At the HSE level, orthorhombic Pb4S3Se2Sr [Immm] shows a volumetric mass density of 6.954 g/cc, a nearest-neighbor distance averaged over all atoms of 3.008 angstrom, an a of 4.294 angstrom, a unit-cell edge length b of 6.060 angstrom, a unit-cell edge length c of 21.48 angstrom and an average distance d_avg from Se to the 6 nearest atoms of 3.063 angstrom.
According to MACE-MPA-0 (machine-learned potential), rhombohedral Ni2Sn3 [R-3c] has a V/N of 20.2 Å3/atom.
According to MACE-MPA-0 (machine-learned potential), Si at the As position (Si_As) in tetragonal AsCsMg4P2 [P4/mmm] (1 in 4) has a ΔE_sub of 1.68 eV.
According to r²SCAN, HfTiPt2Se6Te2 [P1] (remark: doubtful: the average over energy may be far from the value at the Fermi level itself, and can even change the other way) has an electronic density of states near the Fermi level (within about 0.4 eV) of 0.230 states/eV per atom.